LDA predicts that a parallel WSi2N4 bilayer sliding from AbBcBbA BcCaCcB to AbBcBbA CaAbAaC stacking (compressed along the stacking direction at 8 GPa, stacking written bottom first, anions in caps) (remark: not checked against measurements) has a lattice constant set equal to that of the freestanding monolayer of 2.885 Å, a change in the vacuum-to-vacuum electric potential difference, top minus bottom of -799.1 mV, a magnitude of ΔP_2D/2 on switching (out-of-plane dipole per unit area) of 3.538 pC/m, an interlayer slip barrier of 39.85 meV per unit cell, an interlayer sliding barrier per unit area of 5.529 meV/Å² and a peak shear stress between the layers of 1656 MPa.
optB86b-vdW gives a bilayer of BiTeI (Te-Bi-I from the bottom) sliding from AbC AbC to AbC BcA stacking (bottom-up stacking notation, uppercase anions) (remark: not checked against measurements) a lattice constant set equal to that of the freestanding monolayer of 4.341 Å, a change in the vacuum-to-vacuum electric potential difference, top minus bottom of 20.1 mV and a magnitude of ΔP_2D/2 on switching (out-of-plane dipole per unit area) of 0.089 pC/m.
r²SCAN+rVV10 gives a 5-layer stack of H-MoTe2 in AbA BcB CaC BcB AbA stacking (sites lettered from the bottom, anions in capitals) a lattice constant set equal to that of the freestanding monolayer of 3.536 Å.